Calculated properties

Formula; Symmetry; System; Functional; Remark; Result
gas-phase dissociation Cr(CO)4(SMe2)⁻ → Cr(CO)4⁻ + Me2S; -; -; ωB97M-V//ωB97X-D3(BJ); not checked against measurements; 0 K dissociation energy 1.05 eV
amorphous Ga-Zn oxide (Ga:Zn = 5:1); -; O atom (bonded to 2 Ga and 1 Zn at 1.83 to 2.06 Å), defect-free, quenched sample 6; r2SCAN with semicore states; "such values missed their lab check; a learned potential made the glass"; ¹⁷O QCC (C_Q) -3.82 MHz
bare amorphous Al2O3; -; intact adsorbed MeOH, coverage 0.90 per nm²; r2SCAN on r2SCAN+rVV10 geometries; "one small patch, and a learned potential made the glass; at best metastable, as a reacted form is lower"; vacuum-level shift upon adsorption (vs. the adsorbate-free surface) -0.99 eV
silicon carbide (SiC); F-43m; sheared along [001] on (110), cell otherwise free to relax; RPBE; -; "true (Cauchy) shear stress when sheared by 21% 45.0 GPa; true (Cauchy) shear stress when sheared by 24.5% 49.1 GPa; true (Cauchy) shear stress when sheared by 25.4% 49.0 GPa; true (Cauchy) shear stress when sheared by 26.2% 49.2 GPa; true (Cauchy) shear stress when sheared by 26.7% 48.5 GPa; true (Cauchy) shear stress when sheared by 27.1% 48.1 GPa"
baddeleyite (zirconia); -; defect pair of the O vacancy and Sc replacing Zr, charge 0, spin 1/2, on the O site with 3 Zr at a mean 2.09 Å, about C1 symmetry, nucleus: Zr with 6 O at 2.04 to 2.26 Å, with the most spin; r2SCAN on HSE06 geometries; "hardly checked against measurements for such a metal; the orbital term is left out, and may be large; the isotropic part lacks core polarization; in a test radical the isotropic part was over 25% off the all-electron value"; ⁹¹Zr anisotropic hyperfine coupling constant b (A∥ = a + 2b) -14.2 MHz
amorphous In-Ga-Zn oxide (In:Ga:Zn = 5:1:6); -; "Zn atom (neighbours O at 1.92, 2.00 and 2.01 Å; H at 1.56 Å; nearest metal In at 2.89 Å; 1.56 Å from the defect) at interstitial H (charge -1; as H on metal; nearest metals Zn at 1.6 Å, In at 2.0 Å, Zn at 2.4 Å, Zn at 2.6 Å and Zn at 3.2 Å)"; LAK ΔSCF on r2SCAN geometries; "not checked against measurements; a learned potential made the glass; usually not the lowest form at this charge; includes a lasting rearrangement of the glass; without the cell's charged background, about 0.2 eV higher per unit of positive charge"; ΔBE(Zn 2p) relative to the Zn mean in the defect-free film 0.30 eV
NiAl; Pm-3m; randomly placed B atoms on Al sites, 2.8 per 100 lattice sites, or 6% of the Al sites; r2SCAN on PBEsol geometries; many defects may have changed form on relaxing; g(EF), electronic density of states per atom at the Fermi level 0.37 states/(eV atom)
wurtzite AlN; P63mc; Hf on Al's site next to Mg on Al's site, charge -1, spin 1/2, about Cs symmetry, nucleus: N with 3 Al at 1.87 to 1.89 Å and 1 Hf at 2.12 Å, 2.12 Å from the atom with the most spin; HSE06; rough, as it's sensitive to the k-mesh; "¹⁴N principal hyperfine coupling constant (smallest in magnitude) 4.50 MHz; ¹⁴N A-tensor eigenvalue of intermediate magnitude 4.70 MHz; largest-magnitude principal component of the nitrogen-14 hyperfine interaction 8.43 MHz; part of the ¹⁴N hyperfine constant a_iso due to core-electron spin polarization -0.62 MHz"
α-quartz silica; -; Ag replacing Si, total magnetic moment 1 μB for q = 0 and 0 μB for q = -1; r2SCAN; "a lower electronic state was found; such energies were too low in their lab check"; "vertical emission energy for radiative electron capture at charge state 0 4.03 eV; vertical excitation energy from the defect level to the CBM, initial charge state -1 5.82 eV; vertical transition energy for radiative hole capture, initial charge state -1 0.79 eV; vertical valence-band-to-defect transition energy, initial charge 0 2.58 eV"
wurtzite-phase Zn0.67Mg0.33O (0001) layer between two grounded N-terminated HfN (111) contacts; -; 8-cation-layer film, minority cations ordered in zigzag chains, NaCl-type HfN electrodes strained to the film's lattice, monodomain, sharp interfaces; LDA on r2SCAN+rVV10 geometries; "the same calculation in HSE06 missed its lab check; an electrode reconstructed; a band edge is near the Fermi level in r2SCAN+rVV10, so carriers may spill into the film"; "electron SBH at the interface on the tail side of the polarization vector 0.47 eV; electron Schottky barrier height with polarization pointing toward the interface -0.12 eV; hole barrier height for polarization directed away from the interface 1.21 eV; hole SBH at the interface on the head side of the polarization vector 1.80 eV"
otherwise adsorbate-free Si0.5Ge0.5(001) 2×1 surface, epitaxially strained to Si (−2.0%); -; "reaction BCl* → B* + Cl* (decomposition of an adsorbed fragment; the group's Cl moves to a surface Si atom that is two bonds from its site) bridging the two atoms of one dimer (Si and Si), 2.36 nm² simulation cell"; transition-state theory on HSE06-D3(BJ)//r2SCAN+rVV10; "r2SCAN+rVV10 missed its lab check on barriers; may be too high, as neighbouring dimers tilt alike at a saddle; one random arrangement of the alloy"; "lg(k/s⁻¹) at 400 °C 3.9; lg(k/s⁻¹) at 600 °C 5.9; lg(k/s⁻¹) at 800 °C 7.1; lg(k/s⁻¹) at 1000 °C 7.9"
protolytic cleavage of a ligand from ZrCl4 by CH3C(O)OH yielding Zr(CH3C(O)O)Cl3 and HCl in the gas phase; -; -; transition-state theory with Eckart tunneling on ωB97M-V//ωB97X-D3(BJ); this method missed its lab check on rates; "log10(k∞/cm³ molecule⁻¹ s⁻¹) at 100 °C -14.5; log10(k∞/cm³ molecule⁻¹ s⁻¹) at 200 °C -14.4; log10(k∞/cm³ molecule⁻¹ s⁻¹) at 300 °C -14.4; log10(k∞/cm³ molecule⁻¹ s⁻¹) at 400 °C -14.3"
Sn/1T-PtS2 monolayer (single adatom); -; -; transition-state theory on r2SCAN+rVV10; "this method missed its lab check on barriers; may depend on the cell and k-mesh"; "Γ_hop per path in the easiest direction at 25 °C 4.6e+10 s⁻¹; Γ_hop per path in the easiest direction at 100 °C 1.1e+11 s⁻¹"
HfS2 (P-3m1) with 2.08% of the Hf sites occupied by V (3.1×10²⁰ cm⁻³); -; bulk layered material, ordered neutral dopants, lattice constants fixed at pristine r2SCAN+rVV10 values, SOC neglected; TASK on r2SCAN+rVV10 geometries; not checked against measurements; "mag. moment/dopant 1 Bohr magnetons; site-projected magnetic moment of V 1.25 Bohr magnetons; mag. moment on the atoms bonded to V -0.23 Bohr magnetons"
polar orthorhombic (Pca21) HfO2 with Ca on 3.12% of the cation sites and W on 3.12% of the cation sites; -; stress-free, one quasi-random Hf30CaWO64 cell, uniform polarization reversal through the tetragonal structure; r2SCAN+rVV10; -; "volume per cation site at the transition state 33.38 Å³; calculated band-gap energy (at the transition state) 3.2 eV"
bilayer of WSiGeN4 (N-Si-N-W-N-Ge-N from the bottom) in AbBcBbA BaAcAaB stacking; -; site letters run upward through the stack, cations lowercase and anions uppercase; LDA; not checked against measurements; "VB edge position relative to E_vac on the upper side -5.670 eV; conduction band edge Ec relative to the vacuum level on the upper side -4.619 eV"
a single Mg adatom on Au(100); -; -; transition-state theory on r2SCAN+rVV10; this method missed its lab check on barriers; "Γ_hop per path in the easiest direction at 25 °C 14 s⁻¹; Γ_hop per path in the easiest direction at 100 °C 3000 s⁻¹; Γ_hop per path in the easiest direction at 250 °C 1.4e+06 s⁻¹; Γ_hop per path in the easiest direction at 400 °C 4.2e+07 s⁻¹"
aqueous hydrolysis of the silicon–nitrogen bond by H2O in silicon nitride modeled as the Si(NH2)3-NH2 cluster; -; +4 explicit H2O, pure H2O, associative, not the lowest path found; DLPNO-CCSD(T)/CBS//B3LYP-D4 plus ωB97M-V/SMD solvation; "this method missed its lab check; ωB97M-V's Si-N barriers are far below those from measured etch rates"; largest free energy barrier at 25 °C measured from the reactants or any preceding minimum 87.6 kJ mol⁻¹
C adatom dangling bond above a second-layer C, backed by three Si, near the SiO2/4H-SiC interface on the polar faces; -; 0.5 Å into the amorphous SiO2 from interface 1, the Si face, (0001), of 4H-SiC against SiO2, total charge 0, reaction: C• + HF → C-F + H; r2SCAN+rVV10; "one path at one site in one model; a route with other bond changes is lower; the released atom ends up bonded, not free; an end point may not be fully relaxed; more than one step, with one saddle converged; not checked against measurements"; ETS relative to neutral DB + HF(g) 1.04 eV
diamond cubic Si; Fd-3m; Bi on Si's site next to interstitial Ni, net spin 0 μB at charge +1 and 1 μB at charge 0; r2SCAN; "the pair isn't bound at some charges; depends on the cell's size; such energies were too low in their lab check"; "vertical emission energy for radiative electron capture at charge state +1 0.07 eV; vertical excitation energy from the defect level to the CBM, initial charge state 0 0.10 eV; vertical transition energy for radiative hole capture, initial charge state 0 0.67 eV; vertical valence-band-to-defect transition energy, initial charge +1 0.71 eV"
H2* → 2 H* on the (110) facet of CoAl, Al/Co-terminated and precovered with 7.7 CH3 per nm²; -; periodic surface cell of 0.91 square nanometres; r2SCAN+rVV10//rev-vdW-DF2; "the same calculation in rev-vdW-DF2 missed its lab check on clean surfaces' barriers; the slab's lower magnetic state isn't used; the clean surface's value is doubtful; it binds differently on the clean surface"; change in apparent activation energy relative to the clean surface, both measured from the gas phase 1.11 eV
the gas-phase protolysis Rh(CH2CHCH2)(CO)2 + CH3CH2OH → Rh(CH3CH2O)(CO)2 + CH3CHCH2; -; -; ωB97M-V//ωB97X-D3(BJ); -; "Eckart-barrier tunneling enhancement factor at the highest saddle point at 100 °C 1; Eckart-barrier tunneling enhancement factor at the highest saddle point at 200 °C 1; Eckart-barrier tunneling enhancement factor at the highest saddle point at 300 °C 1; Eckart-barrier tunneling enhancement factor at the highest saddle point at 400 °C 1"
O vacancy with 2 N in place of 2 O beside it near the interface of amorphous HfO2 on monolayer WS2; -; 1.1 Å from interface 1 on the amorphous HfO2 side; HSE06+D3(BJ); "one site in one model; a metastable level; includes a wider rearrangement of the stack; this method missed its lab check"; Fermi level at the +1/0 charge-state crossover, relative to the monolayer WS2 VBM 0.46 eV
Fe_Ga near the interface of the Si3N4-capped polar faces of GaN; -; Si3N4/GaN interface 1, gallium-polar (0001) orientation of the GaN, 3.2 Å into the GaN; HSE06; one site in one model; ε(0/-1) − E_VBM, GaN 2.45 eV
clean Mo(110) single-crystal surface; -; ordered monolayer of the thiol C6HF5S (R-SH → RS* + ½ H2, R = pentafluorophenyl); BEEF-vdW on rev-vdW-DF2 geometries; "not checked against measurements; a small difference, which magnifies errors"; ΔE_rxn per additional molecule for a coverage change from 3.58 to 4.09 nm⁻² (exothermic if negative) -1.8 eV
isolated Fe adatom on Pd(100); -; -; PBEsol; the same calculation in r2SCAN+rVV10 missed its lab check on metal adatoms; adsorption energy referenced to the isolated gas-phase atom (negative if bound) -5.267 eV
Cr adatom on a freestanding 1T-phase SnS2 monolayer; -; -; r2SCAN+rVV10; "the adatom has sunk in, nearly as a split interstitial; not checked against measurements"; E_form (neutral, bcc Cr reference) 0.51 eV
Ru(0001) without adsorbates; -; one impact of a neutral 25 eV F atom, perpendicular impact, aimed 0.77 Å laterally from a surface Ru at the very top and 1.30 Å from a deeper Ru 2.0 Å beneath the top, 0 K slab, at the instant of greatest force on the projectile; r2SCAN molecular dynamics; one trajectory, not a mean; "net force on the projectile 81.9 eV/Å; distance between the projectile and the nearest Ru atom 1.27 Å; depth of the incident particle beneath the highest host atom (negative when above) -0.91 Å; projectile KE 9.46 eV"
bare wurtzite ZnO(10-10); -; ordered monolayer of the carboxylic acid C5H10O2 (R-COOH → RCOO* + H*, R = butyl, H* on a surface anion), 3.98 molecules per nm², 2 per cell; rev-vdW-DF2; "this kind of calculation missed its lab check; such tilts were far too large"; average chain tilt angle with respect to the surface normal 51.5 °
a Si dangling bond (backed by two Si and one O) with added OH near the interface of SiO2 on Si0.75Ge0.25(001) strained to Si; -; 0.8 Å into the Si0.75Ge0.25 from interface 2; HISS; "one site in one model; the site was built around H, so may be tight; a lower structure may be missing; not checked against measurements"; "energy of the passivation reaction with O2 and H2 molecules as atom reservoirs, Fermi level at the mid-gap of Si0.75Ge0.25, exothermic < 0 -4.23 eV; passivation energy ΔE_pass with H2O as precursor and 1/2 H2 as by-product (negative = exothermic), EF at midgap of Si0.75Ge0.25 -1.47 eV"
Th at the coincidence interface of Ir(111) with TiN(001); -; one solute atom per 1.02 nm², matched at 16:11 surface cells, rotated by 4.3°, TiN strained by 3.6% and 0.3%; RPBE; "the same calculation in r2SCAN missed its lab check; an idealized interface, with no sites tried inside the TiN"; Rice-Wang change in work of separation per solute atom, solute on the TiN fracture surface (negative if embrittling) 2.96 eV
elementary step SiH4* → SiH3* + H* on the Si termination of NbSi2(10-12) at 6.5 nm⁻² Br precoverage; -; periodic surface cell of 1.53 square nanometres; RPBE//rev-vdW-DF2; "not checked against measurements; the surface itself rearranges"; ΔrE for separately adsorbed species 0.34 eV